Q: What does r2SCAN + transition-state theory with a kT/h prefactor give for a Si dangling bond with mixed back-bonding (two C, one N) near nitrided-SiO2-covered 4H-SiC(11-20) (0.6 Å into the 4H-SiC from interface 1, total charge 0, reaction: Si• + H2O → Si-OH + H) (remark: one path at one site in one model; an end point may not be fully relaxed; more than one step, with one saddle converged; the path dips below its end; not checked against measurements)?
A: The log10 of the ZPE-corrected reverse rate constant in s⁻¹ at 125 °C is 1.7 and the log10 of the ZPE-corrected reverse rate constant in s⁻¹ at 400 °C is 6.5.

Q: What does LC-ωPBE + transition-state theory with a kT/h prefactor give for Si dangling bond with mixed Ge/O/Si backbonding near the interface of a HfO2/SiO2 stack on Si0.75Ge0.25(001) pseudomorphic to Si (0.6 Å into the Si0.75Ge0.25 from interface 1, the upper (001) face of Si0.75Ge0.25 against SiO2, total charge 0, reaction: Si• + H2S → Si-SH + H) (remark: one path at one site in one model; the released atom ends up bonded, not free; an end point may not be fully relaxed; more than one step, with one saddle converged; the path dips below its end; not checked against measurements)?
A: The log10 of the ZPE-corrected reverse rate constant in s⁻¹ at 125 °C is 7.3 and the log10 of the ZPE-corrected reverse rate constant in s⁻¹ at 400 °C is 9.8.

Q: What does r2SCAN+rVV10 + transition-state theory with a kT/h prefactor give for a-HfO2/a-InGaZn4O7 interface with a nearby oxygen vacancy (1.0 Å into the amorphous HfO2 from interface 1, total charge 0, reaction: the O vacancy + H2 → 2 H on its cations) (remark: one path at one site in one model; not checked against measurements)?
A: The log10 of the ZPE-corrected reverse rate constant in s⁻¹ at 125 °C is -6.4 and the log10 of the ZPE-corrected reverse rate constant in s⁻¹ at 400 °C is 1.7.

Task: estimate the r2SCAN+rVV10 + transition-state theory with a kT/h prefactor result for V_O near the interface of an amorphous Al2O3 layer on bixbyite In2O3(001) (2.4 Å into the bixbyite In2O3 from interface 1, total charge 0, reaction: the O vacancy + H2 → 2 H on its cations) (remark: one path at one site in one model; the products have a lower arrangement; not checked against measurements).
Answer: log10 of the ZPE-corrected reverse rate constant in s⁻¹ at 125 °C -2.5 and log10 of the ZPE-corrected reverse rate constant in s⁻¹ at 400 °C 4.1

Q: What does HSE06 + transition-state theory with a kT/h prefactor give for a regular Si-O bond near the interface of amorphous ZrO2 on amorphous SiO2 (1.4 Å into the amorphous SiO2 from interface 1, total charge 0, reaction: Si-O + H2 → Si-H + H-O) (remark: one path at one site in one model; the products have a lower arrangement; not checked against measurements)?
A: The log10 of the ZPE-corrected reverse rate constant in s⁻¹ at 125 °C is 0.9 and the log10 of the ZPE-corrected reverse rate constant in s⁻¹ at 400 °C is 6.0.

Task: estimate the r2SCAN + transition-state theory with a kT/h prefactor result for a-SiO2/a-InGaZnO4 interface with a nearby oxygen vacancy (1.2 Å into the amorphous InGaZnO4 from interface 2, total charge +1, reaction: H in the O vacancy → the vacancy + H on a nearby anion) (remark: one path at one site in one model; the products have a lower arrangement; not checked against measurements).
Answer: log10 of the ZPE-corrected reverse rate constant in s⁻¹ at 125 °C 4.3 and log10 of the ZPE-corrected reverse rate constant in s⁻¹ at 400 °C 8.0

Task: estimate the r2SCAN+rVV10 + transition-state theory with a kT/h prefactor result for three-coordinated Si defect (2 × Si, 1 × O neighbors) near the interface of Si(001) with HfSiO4 (0.7 Å into the Si from interface 1, the upper (001) face of Si against HfSiO4, total charge 0, reaction: Si• + H2 → Si-H + H) (remark: one path at one site in one model; the released atom ends up bonded, not free; the products have a lower arrangement; the same calculation in HSE06 missed its lab check).
Answer: log10 of the ZPE-corrected reverse rate constant in s⁻¹ at 125 °C 5.8 and log10 of the ZPE-corrected reverse rate constant in s⁻¹ at 400 °C 8.9

Task: estimate the HISS + transition-state theory with a kT/h prefactor result for an O vacancy near the interface of amorphous HfO2 on amorphous InGaZnO4 (2.4 Å into the amorphous InGaZnO4 from interface 1, total charge +1, reaction: H in the O vacancy → the vacancy + H on a nearby anion) (remark: one path at one site in one model; the products have a lower arrangement; not checked against measurements).
Answer: log10 of the ZPE-corrected reverse rate constant in s⁻¹ at 125 °C 7.7 and log10 of the ZPE-corrected reverse rate constant in s⁻¹ at 400 °C 10.1

Task: estimate the r2SCAN+rVV10 + transition-state theory with a kT/h prefactor result for a-HfO2/a-SiO2 interface with a nearby oxygen vacancy (0.3 Å into the amorphous HfO2 from interface 1, total charge 0, reaction: the O vacancy + H2 → 2 H on its cations) (remark: one path at one site in one model; the H2 is bound to the site; not checked against measurements).
Answer: log10 of the ZPE-corrected reverse rate constant in s⁻¹ at 125 °C -3.5 and log10 of the ZPE-corrected reverse rate constant in s⁻¹ at 400 °C 3.4

Q: What does HISS + transition-state theory with a kT/h prefactor give for a regular Si-Si bond site near the interface in model 3 of the SiO2/Si(001) stack (1.6 Å into the Si from interface 1, total charge 0, reaction: Si-Si + H2 → Si-H + H-Si) (remark: one path at one site in one model; not checked against measurements)?
A: The log10 of the ZPE-corrected reverse rate constant in s⁻¹ at 125 °C is -10.0 and the log10 of the ZPE-corrected reverse rate constant in s⁻¹ at 400 °C is -0.4.

Q: What does HSE06 + transition-state theory with a kT/h prefactor give for Si4O5N2/Si(001) interface with a nearby oxygen vacancy (4.7 Å into the amorphous Si4O5N2 from interface 1, total charge +1, reaction: among the atoms of Si-H-Si, a step that breaks Si-H and forms N-H) (remark: one path at one site in one model; a more direct path may be much lower; the products have a lower arrangement; not checked against measurements)?
A: The log10 of the ZPE-corrected reverse rate constant in s⁻¹ at 125 °C is 0.8 and the log10 of the ZPE-corrected reverse rate constant in s⁻¹ at 400 °C is 6.0.

Task: estimate the r2SCAN + transition-state theory with a kT/h prefactor result for host O atom near the interface of a-HfO2 on a-In3GaZn2O8 (0.4 Å into the amorphous HfO2 from interface 1, total charge +1, reaction: O-H → H on another O, sought towards the channel's middle) (remark: one path at one site in one model; not checked against measurements).
Answer: log10 of the ZPE-corrected reverse rate constant in s⁻¹ at 125 °C 9.3 and log10 of the ZPE-corrected reverse rate constant in s⁻¹ at 400 °C 11.0

Task: estimate the r2SCAN + transition-state theory with a kT/h prefactor result for near-interface regular Ge-Ge bond in GeO2 on Ge(001) (1.1 Å into the Ge from interface 1, total charge +1, reaction: Ge-H-Ge → Ge-Ge + H on a nearby anion) (remark: one path at one site in one model; more than one step, with one saddle converged; the products have a lower arrangement; not checked against measurements).
Answer: log10 of the ZPE-corrected reverse rate constant in s⁻¹ at 125 °C -1.8 and log10 of the ZPE-corrected reverse rate constant in s⁻¹ at 400 °C 4.4

Q: What does HSE06 + transition-state theory with a kT/h prefactor give for a vacant O site near the interface of SiO2 on the (001) surface of Si0.5Ge0.5 strained to Si (0.9 Å into the Si0.5Ge0.5 from interface 1, total charge 0, reaction: Si-Si + H2 → Si-H + H-Si) (remark: one path at one site in one model; not checked against measurements)?
A: The log10 of the ZPE-corrected reverse rate constant in s⁻¹ at 125 °C is -12.4 and the log10 of the ZPE-corrected reverse rate constant in s⁻¹ at 400 °C is -1.8.

Task: estimate the RPBE + transition-state theory with a kT/h prefactor result for a Si dangling bond (backed by three O) near the interface of SiO2 on Si0.75Ge0.25(001) strained to Si (3.6 Å into the amorphous SiO2 from interface 2, total charge 0, reaction: Si-Cl + H2O → Si-OH + HCl) (remark: one path at one site in one model; not checked against measurements).
Answer: log10 of the ZPE-corrected reverse rate constant in s⁻¹ at 125 °C -4.2 and log10 of the ZPE-corrected reverse rate constant in s⁻¹ at 400 °C 3.0

Q: What does HSE06 + transition-state theory with a kT/h prefactor give for a regular Hf-O bond near the interface of amorphous HfO2 on amorphous InGa3Zn2O8 (3.0 Å into the amorphous HfO2 from interface 1, total charge 0, reaction: Hf-O + H2 → Hf-H + H-O) (remark: one path at one site in one model; the products have a lower arrangement; not checked against measurements)?
A: The log10 of the ZPE-corrected reverse rate constant in s⁻¹ at 125 °C is 10.4 and the log10 of the ZPE-corrected reverse rate constant in s⁻¹ at 400 °C is 11.7.